First-principles data

MACE-MPA-0 (machine-learned potential) run on Al2PSb (Cm) finished: K0 = 70 GPa
WC run on defect stannite HgIn₂Te₄ finished: K0 = 33 GPa [observed: bulk modulus = 29.9 GPa (defect stannite, single crystal, ultrasonic pulse superposition)]
EAM (force field) run on trigonal PtNi₂Cu₂Al₅ (#156) finished: K0 = 85 GPa
DFT (PBEsol) run on Nb2Cr2CN (P4mm) finished: K0 = 299 GPa
DFT-LDA run on In3GaTe2Se2 (Cm) finished: K0 = 27 GPa
DFT (PBEsol) run on hexagonal CoCu (#187) finished: K0 = 197 GPa
SevenNet-l3i5 (machine-learned potential) run on monoclinic HgZn₇SeS₇ (#6) finished: K0 = 63 GPa
EAM (force field) run on Pd finished: K0 = 195 GPa [observed: bulk modulus = 180.8 GPa (298 K, isothermal)]
DFT (PBE) run on monoclinic Zr₂AsP₃S₁₂ (#6) finished: K0 = 19 GPa
DFT (PBEsol) run on monoclinic InGa₂P₂As (#8) finished: K0 = 73 GPa
DFT (PBE) run on NaLiTa2O6 (R3) finished: K0 = 110 GPa
PET-OMat-S (machine-learned potential) run on Hf2CoNi3Si4 (Cm) finished: K0 = 176 GPa
r2SCAN meta-GGA run on Si finished: K0 = 97 GPa [observed: bulk modulus = 98 GPa (diamond)]
MACE-MPA-0 (machine-learned potential) run on Sn2GeSiO8 (P2/m) finished: K0 = 204 GPa
PET-MAD-S 1.6 (machine-learned potential) run on Ag3CuI4 (P-43m) finished: K0 = 31 GPa
SevenNet-0 (machine-learned potential) run on orthorhombic LaSbO₄ (#36) finished: K0 = 125 GPa
DFT (PBEsol) run on trigonal Cd₃Hg₃S₂Se₄ (#156) finished: K0 = 54 GPa
DFT (PBEsol) run on triclinic SnSi₂GeO₈ (#1) finished: K0 = 12 GPa
PET-OMAD-S (machine-learned potential) run on monoclinic K₄Na₄Si₃GeAs₈ (#5) finished: K0 = 23 GPa
MEAM (force field) run on Bh CoPt (P-6m2) finished: K0 = 244 GPa
MACE-MPA-0 (machine-learned potential) run on Zr2ScRu3P3 (Amm2) finished: K0 = 221 GPa
DFT (PBE) run on cubic Ge₅C₃ (#215) finished: K0 = 124 GPa
PET-MAD-S 1.6 (machine-learned potential) run on Pd3PtGe2Si2 (Pm) finished: K0 = 141 GPa
MACE-MPA-0+D3(BJ) (machine-learned potential) run on monoclinic HfGe₅N₄O₆ (#8) finished: K0 = 154 GPa